Computed values

formula	system	functional	remark	(+1/0) charge transition level above the VBM of amorphous Si<sub>3</sub>N<sub>4</sub> [eV]	(0/-1) charge transition level above the VBM of amorphous Si<sub>3</sub>N<sub>4</sub> [eV]
P on Si's site near the interface of SiO2 on Si3N4	0.9 Å into the amorphous SiO2 from interface 2, at a site bonded to 1 N + 3 O	HISS	one site in one model; a metastable level in HSE06; the same calculation in HSE06 missed its lab check	3.21	2.85